| Compound | Symmetry | Case | Functional | Result | measured |
|---|---|---|---|---|---|
| La$_3$Al$_4$O$_7$ | C2/m | - | r2SCAN meta-GGA | maximum local magnetic moment 0.08 Bohr magnetons; saturation magnetization 0.06 T; magnitude of the spin polarization at the Fermi level 1 % | - |
| GaAl$_4$As$_5$ | Cmc2$_1$ | - | HSE06 hybrid DFT | heat of formation -0.57 eV atom⁻¹ | - |
| K2NiO3 | Cmcm | - | r²SCAN+U | maximum local magnetic moment 1.86 Bohr magnetons; saturation magnetization 0.00 T; FM stabilisation energy against the most favourable competing order -184 meV per magnetic atom | - |
| LiNb$_2$S$_4$ | P$\bar{3}$m1 | - | r2SCAN meta-GGA | ρ 4.29 g/cc; cohesive energy per atom 5.12 eV atom⁻¹; DOS at the Fermi level 0.396 per eV per atom | - |
| Al4GeSiTe2 | I-42m | wavelength: 248 | HSE06 with independent particles | HSE06 absorption coefficient at 248 nm 153.62 per μm; ε$_∞$ (HSE06-IPA) 9.17 | - |
| Na$_2$AgAuS$_2$ | C2/m | - | r²SCANh | heat of formation -0.76 eV atom⁻¹ | - |
| GdCuO$_2$ | R$\bar{3}$m | - | HSE06 hybrid DFT | calculated band gap 3.89 eV | - |
| half-Heusler ZrCoSb (100) | F$\bar{4}$3m | nonmagnetic calculation | r2SCAN meta-GGA | surface energy per unit area 2.02 J/m2 | - |
| orthorhombic CaTiO3 | Pnma | - | r2SCAN meta-GGA | ρ 4.06 g/cc; E$_{hull}$ (compound itself excluded from the hull) -32 meV per atom; cohesive energy per atom 6.50 eV atom⁻¹ | density 4.1 g/cm³ (orthorhombic phase II, 298 K) |
| η-Mn$_3$N$_2$ | I4/mmm | - | r2SCAN meta-GGA | volume 10.6 Å3/atom | - |
| CuMg$_2$InTe$_4$ | I$\bar{4}$2m | - | DD-r²SCANH with spin-orbit coupling | smallest vertical gap relative to the band gap E$_g$, both from DD-r2SCANH 0.00 eV | - |
| HfTiC$_2$ | R$\bar{3}$m | - | r2SCAN meta-GGA | electrical resistivity of a square nanowire 8 nm wide at 300 K (r2SCAN) 45.3 uOhm cm | - |
| Ti$_4$SbN$_4$ | I4/mmm | - | r²SCAN, from the optical spectrum | conduction-electron plasma energy 5.06 eV | - |
| NbBi | P4/nmm | - | phonons alone in r²SCAN, at 300 K | r2SCAN electron mean free path at 300 K 5.0 nm | - |
| Na2SnBi3 | Pmn21 | - | r²SCAN+rVV10 | total magnetic moment per atom 0.00 μ_B/atom | - |
| LiGa$_2$SnSb | R3m | temperature: 300 | Boltzmann equation in PET-MAD, on a structure that the potential relaxed and DFT didn't | κ$_C$/(κ$_P$ + κ$_C$) at 300 K (phonon BTE, ML potential) 0.76 %; four-phonon scattering fraction for heat-carrying phonons at 300 K (BTE, MLIP) 13.1 %; phonon mean free path at which the normalized cumulative κ$_L$ reaches 0.5 (BTE with an MLFF, T = 300 K) 68.8 nm; lattice thermal conductivity along the a axis at 300 K from the Boltzmann transport equation with a machine learning interatomic potential 9.56 W/m·K; phononic thermal conductivity κ$_{ph}$ parallel to the crystallographic b axis at 300 K from the BTE with a machine learning potential (MLP) 9.56 W/m·K; lattice contribution to the c-axis thermal conductivity at 300 K from Boltzmann transport theory with a machine learning potential (MLP) 7.38 W/m·K | - |
| Pt$_8$AsS$_{15}$ | P2/m | temperature: 300 | Boltzmann equation in r²SCAN | BTE-calculated mean phonon thermal conductivity κ$_{ph}$ at 300 K using the r²SCAN functional 47.26 W/m·K; mean relative phonon linewidth at 300 K (r2SCAN) 0.3 %; off-diagonal share of the lattice thermal conductivity at 300 K from r2SCAN Boltzmann transport 0.45 % | - |
| FeCoNi$_2$ | P4/mmm | - | r2SCAN meta-GGA | maximum local magnetic moment 3.05 Bohr magnetons; saturation magnetization 1.60 T; magnitude of the spin polarization at the Fermi level 54 %; FM stabilisation energy against the most favourable competing order 128 meV per magnetic atom | - |
| LiNbO2F2 | Pc | - | r²SCANh | heat of formation -3.10 eV atom⁻¹ | - |
| FeCo$_2$Ni$_3$Pt$_3$ | C2 | transition: Curie | r²SCAN linear response | T$_C$^MFA (linear response) 1398 K; linear-response Curie–Weiss temperature Θ$_{CW}$ 1361 K; spin-wave bandwidth (linear response) 310 meV; magnon stiffness (linear response) 686 meV Å² | - |
| Sb$_2$S$_3$ | R$\bar{3}$m | - | PBEsol, on the structure from r²SCAN+rVV10 | ε$_∞$ (PBEsol) 18.02 | Sb2S3 (orthorhombic, Pnma): electronic permittivity 7.2 (in the basal plane) |
| (SF$_3$)(BF$_4$) | I$\bar{4}$2m | (100) face | r²SCAN+rVV10 | surface energy per unit area 0.06 J/m2 | - |
| zinc-blende BP | F-43m | carriers: both | a model fitted to full electron-phonon transport (PBEsol, on bands fitted to HSE06's) | optimized power factor S²σ for electron doping (directional mean, model calibrated on full matrix elements) 210 μW/(cm K²) | - |
| NiSiTe | Pbca | - | r2SCAN meta-GGA | G 69 GPa; Young's modulus 169 GPa | - |